- interstitial O near the interface of monoclinic ZrO2(001) on amorphous SiO2, 3.6 Å into the monoclinic ZrO2 from interface 1, bonded to 1 O + 3 Zr at charge +2, bonded to 3 Zr at charge -2: TASK (remark: one site in one model; the defect moves or rebonds away from this site; its depth differs with its charge; the same calculation in HSE06 missed its lab check) transition level above valence band of monoclinic ZrO2 (+2/0) 0.64 eV